Computed values

bare Ir(111), Cl atom (bonded to 3 Ir of the surface) of reacted SiCl4 (split into Cl3Si (on Ir) and Cl (on Ir)), coverage 0.98 per nm² / PBEsol ΔSCF on r2SCAN+rVV10 geometries (remark: not checked against measurements; other products may be lower) / core-level Cl 2p3/2 binding-energy shift (relative to Cl bonded to Si in gaseous SiCl4, after adding the adsorbate-free surface's work function) -2.16 eV
(0001) face of ruthenium with 25% of its hcp hollows filled by oxygen in a 2×2 superstructure, Cl atom (bonded to 3 Ru of the surface) of reacted BCl3 (split into BCl2 (on O and Ru) and Cl (on Ru)), adsorbed at an areal density of 0.99/nm² / PBEsol ΔSCF on r2SCAN+rVV10 geometries (remark: not checked against measurements; other products may be lower) / core-level Cl 2p3/2 binding-energy shift (relative to Cl bonded to B in gaseous BCl3, after adding the adsorbate-free surface's work function) -2.66 eV
amorphous SiO₂ with a surface Si-CH₃ density of 4.1 nm⁻², Cl atom (bonded to Zr; Cl-Zr 2.34 Å; one of 2 alike) of intact adsorbed ZrCl4, adsorbed at an areal density of 0.69/nm² / r2SCAN ΔSCF on r2SCAN+rVV10 geometries (remark: not checked against measurements; one small patch, and a learned potential made the glass; at best metastable, as a reacted form is lower) / core-level Cl 2p3/2 binding-energy shift (relative to Cl bonded to Zr in gaseous ZrCl4) -2.34 eV / initial-state part of the Cl 2p3/2 shift (relative to Cl bonded to Zr in gaseous ZrCl4) -1.64 eV / final-state (screening) part of the Cl 2p3/2 shift (relative to Cl bonded to Zr in gaseous ZrCl4) -0.70 eV
uncovered (111) face of rhodium, Cl atom (bonded to 3 Rh of the surface) of reacted NbCl5 (split into Cl4Nb (on Rh) and Cl (on Rh)), adsorbed at an areal density of 1.01/nm² / r2SCAN ΔSCF on r2SCAN+rVV10 geometries (remark: not checked against measurements; other products may be lower) / core-level Cl 2p3/2 binding-energy shift (relative to Cl bonded to Nb in gaseous NbCl5, the mean over its unlike such atoms, after adding the adsorbate-free surface's work function) -2.12 eV / initial-state part of the Cl 2p3/2 shift (relative to Cl bonded to Nb in gaseous NbCl5, the mean over its unlike such atoms, after adding the adsorbate-free surface's work function) 0.67 eV / final-state (screening) part of the Cl 2p3/2 shift (relative to Cl bonded to Nb in gaseous NbCl5, the mean over its unlike such atoms, after adding the adsorbate-free surface's work function) -2.79 eV
bare, unpassivated (110) RuAl, Cl atom (bonded to B) of intact adsorbed BCl3, adsorbed at an areal density of 1.00/nm² / RPBE ΔSCF on r2SCAN+rVV10 geometries (remark: not checked against measurements; at best metastable, as a reacted form is lower; a charge-transfer final state, so the main line may lie higher) / core-level Cl 2p3/2 binding-energy shift (relative to Cl bonded to B in gaseous BCl3, after adding the adsorbate-free surface's work function) -1.55 eV
uncovered (110) face of molybdenum, Cl atom (bonded to 3 Mo of the surface; one of 3 alike) of the adsorbed product of the step MoCl3* → MoCl2* + Cl* (earlier: MoCl5 dissociates at its bond to Cl, then the fragment gives Cl to the face), adsorbed at an areal density of 0.89/nm² / r2SCAN ΔSCF on r2SCAN+rVV10 geometries (remark: not checked against measurements; the product may have lower forms) / core-level Cl 2p3/2 binding-energy shift (relative to Cl bonded to H in gaseous HCl, after adding the adsorbate-free surface's work function) -3.42 eV / initial-state part of the Cl 2p3/2 shift (relative to Cl bonded to H in gaseous HCl, after adding the adsorbate-free surface's work function) 0.94 eV / final-state (screening) part of the Cl 2p3/2 shift (relative to Cl bonded to H in gaseous HCl, after adding the adsorbate-free surface's work function) -4.36 eV
clean monoclinic ZrO₂(1̄11) slab, Cl atom (bonded to 2 Zr of the surface) of reacted SiCl4 (split into Cl3Si (on O and Zr) and Cl (on Zr)), adsorbed at an areal density of 0.75/nm² / PBEsol ΔSCF on r2SCAN+rVV10 geometries (remark: not checked against measurements; other products may be lower) / core-level Cl 2p3/2 binding-energy shift (relative to Cl bonded to Si in gaseous SiCl4) -3.36 eV
AlN(0001), with OH on three in four of the top Al atoms and H2O on the rest, Cl atom (no bond to the surface; accepting 3 H bonds from O) of reacted HfCl4 (split into Cl3Hf (on O) and Cl (with no bond to the surface)), coverage 1.00 per nm² / r2SCAN ΔSCF on r2SCAN+rVV10 geometries (remark: not checked against measurements; the slab has an unscreened polarization field; the surface is metastable, as it has a lower form; other products may be lower) / core-level Cl 2p3/2 binding-energy shift (relative to Cl bonded to Hf in gaseous HfCl4) -3.99 eV / initial-state part of the Cl 2p3/2 shift (relative to Cl bonded to Hf in gaseous HfCl4) -2.99 eV / final-state (screening) part of the Cl 2p3/2 shift (relative to Cl bonded to Hf in gaseous HfCl4) -1.00 eV
(0001)-oriented 4H-SiC with all top-layer Si atoms capped 1:1 by H, Cl atom (in ClMoO2; bonded to Mo) of the adsorbed product of the step Si-H* + MoO2Cl2 → Si-MoO2Cl* + HCl, adsorbed at an areal density of 1.02/nm² / r2SCAN ΔSCF on r2SCAN+rVV10 geometries (remark: not checked against measurements; the product may have lower forms) / core-level Cl 2p3/2 binding-energy shift (relative to Cl bonded to Mo in gaseous MoO2Cl2) -2.09 eV / initial-state part of the Cl 2p3/2 shift (relative to Cl bonded to Mo in gaseous MoO2Cl2) -0.58 eV / final-state (screening) part of the Cl 2p3/2 shift (relative to Cl bonded to Mo in gaseous MoO2Cl2) -1.51 eV
bare (101̄0) β-Si₃N₄, Cl atom (bonded to Si of the surface) of reacted AlMe2Cl (split into CH3Al (on N), CH3 (on Si) and Cl (on Si)), adsorbed at an areal density of 0.76/nm² / HSE06 ΔSCF on r2SCAN+rVV10 geometries (remark: not checked against measurements; other products may be lower) / core-level Cl 2p3/2 binding-energy shift (relative to Cl bonded to Al in gaseous AlMe2Cl) 0.34 eV
(NH₂ + H)/Si(100)-(2×1) (one pair per dimer, all NH₂ on one side of the row), Cl atom (bonded to Zr; one of 4 alike) of intact adsorbed ZrCl4, adsorbed at an areal density of 0.85/nm² / PBEsol ΔSCF on r2SCAN+rVV10 geometries (remark: not checked against measurements) / core-level Cl 2p3/2 binding-energy shift (relative to Cl bonded to Zr in gaseous ZrCl4) -3.32 eV
uncovered (110) face of tungsten, Cl atom (in Cl2Mo; bonded to Mo, and to W of the surface; one of 2 alike) of reacted MoCl5 (split into Cl2Mo (on W) and 3 × Cl (on W)), adsorbed at an areal density of 0.88/nm² / RPBE ΔSCF on r2SCAN+rVV10 geometries (remark: not checked against measurements; other products may be lower) / core-level Cl 2p3/2 binding-energy shift (relative to Cl bonded to H in gaseous HCl, after adding the adsorbate-free surface's work function) -3.73 eV